We ran r2SCAN on HMnOI (#26) (under biaxial strain of -1% in the (010) plane) and found that its CBM effective mass is 0.35 mₑ.
We ran PBEsol+D3(BJ) on cristobalite-type GeO₂ (#92) (uniaxial strain ∥ [110]: -1.6%) and found that its CBM effective mass is 0.41 mₑ.
We ran HSE06 on Sr₃PbO₄ (#221) and found that its CBM effective mass is 0.33 mₑ.
We ran revTPSS on SiP₂O₇ (#176) (under biaxial strain of -1% in the (0001) plane) and found that its CBM effective mass is 0.53 mₑ.
When Cs₂UO₄ (#65) is calculated with r2SCAN+D4 (remark: doubtful), the CBM effective mass is 6.44 mₑ.
When C3H3N7S3 (P-1) is calculated with rVV10 (remark: doubtful), the CBM effective mass is 1.27 mₑ.
We ran r2SCAN+D3(BJ) on C₃H₃BrN₂S₃ (#11) (remark: doubtful) and found that its CBM effective mass is 3.56 mₑ.
We ran PBEsol on Ta₂Co₂AlSb (#122) (remark: doubtful) and found that its CBM effective mass is 1.17 mₑ.